Computed values

## Na4Sr2GeP4 in Cc
r²SCAN+rVV10 results
minimum germanium–phosphorus bond distance d_min: 2.34 Å
minimum sodium–phosphorus bond distance d_min: 2.85 Å
minimum strontium–phosphorus bond distance d_min: 3.05 Å

## CsNaRe2O8 in P-3m1
DFT (r2SCAN) results
minimum rhenium–oxygen bond distance d_min: 1.73 Å
minimum sodium–oxygen bond distance d_min: 2.35 Å
minimum cesium–oxygen bond distance d_min: 3.17 Å

## Y2NiPt3Ga2 in P3m1
DFT (r2SCAN) results
minimum nickel–gallium bond distance d_min: 2.55 Å
minimum platinum–gallium bond distance d_min: 2.57 Å
minimum yttrium–platinum bond distance d_min: 2.87 Å
minimum yttrium–nickel bond distance d_min: 2.88 Å

## CrSO4·3H2O in Cc
r²SCAN+U results
minimum hydrogen–oxygen bond distance d_min: 0.97 Å
minimum sulfur–oxygen bond distance d_min: 1.48 Å
minimum chromium–oxygen bond distance d_min: 2.03 Å

## Sr2NpO4 in Pbam
DFT (r2SCAN) results
minimum neptunium–oxygen bond distance d_min: 2.19 Å
minimum strontium–oxygen bond distance d_min: 2.49 Å

## Ba2CoNpO6 in Fm-3m
r²SCAN+U results
minimum neptunium–oxygen bond distance d_min: 2.07 Å
minimum cobalt–oxygen bond distance d_min: 2.10 Å
minimum barium–oxygen bond distance d_min: 2.95 Å

## Tl2TbErSe4 in P2/m
r²SCAN+rVV10 results
minimum erbium–selenium bond distance d_min: 2.84 Å
minimum terbium–selenium bond distance d_min: 2.87 Å
minimum thallium–selenium bond distance d_min: 3.27 Å

## C20H16MnN6O10 in P-1
r²SCAN+rVV10 results
minimum oxygen–hydrogen bond distance d_min: 0.98 Å
minimum nitrogen–hydrogen bond distance d_min: 1.03 Å
minimum carbon–hydrogen bond distance d_min: 1.08 Å
minimum carbon–oxygen bond distance d_min: 1.24 Å
minimum carbon–nitrogen bond distance d_min: 1.33 Å
distance between nearest carbon atoms: 1.38 Å

## GaH2Cl3 in Cmcm
r²SCAN+rVV10 results
distance between nearest hydrogen atoms: 0.75 Å
minimum gallium–chlorine bond distance d_min: 2.13 Å

## SrMg5Sn2 in Immm
DFT (r2SCAN) results
minimum magnesium–tin bond distance d_min: 2.89 Å
minimum strontium–tin bond distance d_min: 3.47 Å

## Y4AsSe3 in I4/mmm
DFT (r2SCAN) results
minimum yttrium–arsenic bond distance d_min: 2.80 Å
minimum yttrium–selenium bond distance d_min: 2.89 Å

## Cs3Rb4NaBr8 in R-3m
r²SCAN+rVV10 results
minimum sodium–bromine bond distance d_min: 3.28 Å
minimum rubidium–bromine bond distance d_min: 3.38 Å
minimum cesium–bromine bond distance d_min: 3.53 Å

## LaZnInTe3 in Cmcm
r²SCAN+rVV10 results
minimum zinc–tellurium bond distance d_min: 2.66 Å
minimum lanthanum–tellurium bond distance d_min: 3.20 Å
minimum indium–tellurium bond distance d_min: 3.42 Å

## V6Rh5Pt in Immm
DFT (r2SCAN) results
minimum vanadium–rhodium bond distance d_min: 2.63 Å
minimum vanadium–platinum bond distance d_min: 2.69 Å

## LiHf2S4 in C2/m
DFT (r2SCAN) results
minimum hafnium–sulfur bond distance d_min: 2.53 Å
minimum lithium–sulfur bond distance d_min: 2.62 Å

## HgTeI in C2/m
r²SCAN+rVV10 results
distance between nearest tellurium atoms: 2.79 Å
minimum mercury–tellurium bond distance d_min: 2.80 Å
minimum mercury–iodine bond distance d_min: 2.84 Å

## Tl3Sr2NpSe6 in C2/m
r²SCAN+rVV10 results
minimum neptunium–selenium bond distance d_min: 2.76 Å
minimum strontium–selenium bond distance d_min: 3.08 Å
minimum thallium–selenium bond distance d_min: 3.20 Å

## SrMg11 in I4_1/amd
DFT (r2SCAN) results
distance between nearest magnesium atoms: 3.01 Å
minimum strontium–magnesium bond distance d_min: 3.84 Å

## BaYbZn2Sn2 in P-3m1
DFT (r2SCAN) results
minimum zinc–tin bond distance d_min: 2.73 Å
minimum ytterbium–zinc bond distance d_min: 3.06 Å
minimum barium–tin bond distance d_min: 3.61 Å

## SrYPt2P2 in P-3m1
DFT (r2SCAN) results
minimum platinum–phosphorus bond distance d_min: 2.38 Å
minimum yttrium–platinum bond distance d_min: 3.05 Å
minimum strontium–phosphorus bond distance d_min: 3.25 Å

## SRO in C2/c
DFT (r2SCAN) results
minimum ruthenium–oxygen bond distance d_min: 1.90 Å
minimum strontium–oxygen bond distance d_min: 2.37 Å

## Ba2ZnAs2 in Cmc2_1
r²SCAN+rVV10 results
minimum zinc–arsenic bond distance d_min: 2.48 Å
minimum barium–arsenic bond distance d_min: 3.26 Å

## ZrAuZn in Immm
DFT (r2SCAN) results
distance between nearest zinc atoms: 2.56 Å
minimum gold–zinc bond distance d_min: 2.63 Å
distance between nearest zirconium atoms: 2.87 Å

## C34H28N4 in C2/m
r²SCAN+rVV10 results
minimum carbon–hydrogen bond distance d_min: 1.08 Å
minimum carbon–nitrogen bond distance d_min: 1.15 Å
distance between nearest carbon atoms: 1.36 Å

## KLi2SnF8 in P-1
DFT (r2SCAN) results
minimum lithium–fluorine bond distance d_min: 1.93 Å
minimum tin–fluorine bond distance d_min: 1.96 Å
minimum potassium–fluorine bond distance d_min: 2.64 Å

## Ti4Nb2Ga3C3 in C2/c
DFT (r2SCAN) results
minimum titanium–carbon bond distance d_min: 2.11 Å
minimum niobium–carbon bond distance d_min: 2.15 Å
minimum titanium–gallium bond distance d_min: 2.80 Å

## VNi4Cu3 in I4/mmm
DFT (r2SCAN) results
minimum nickel–copper bond distance d_min: 2.45 Å
minimum vanadium–nickel bond distance d_min: 2.45 Å

## YNb2Ge2 in I4/mmm
DFT (r2SCAN) results
distance between nearest germanium atoms: 2.47 Å
minimum niobium–germanium bond distance d_min: 2.68 Å
minimum yttrium–germanium bond distance d_min: 3.11 Å

## Zr4AgAuC2 in Amm2
DFT (r2SCAN) results
minimum zirconium–carbon bond distance d_min: 2.28 Å
minimum silver–gold bond distance d_min: 2.79 Å

## Ta4Nb3W2 in C2/m
DFT (r2SCAN) results
minimum niobium–tungsten bond distance d_min: 2.77 Å
minimum tantalum–tungsten bond distance d_min: 2.79 Å
minimum tantalum–niobium bond distance d_min: 2.84 Å

## SrSeBr in Cmce
r²SCAN+rVV10 results
distance between nearest selenium atoms: 2.75 Å
minimum strontium–bromine bond distance d_min: 3.05 Å

## KTlHg2F8 in P2/m
DFT (r2SCAN) results
minimum mercury–fluorine bond distance d_min: 2.08 Å
minimum thallium–fluorine bond distance d_min: 2.12 Å
minimum potassium–fluorine bond distance d_min: 2.60 Å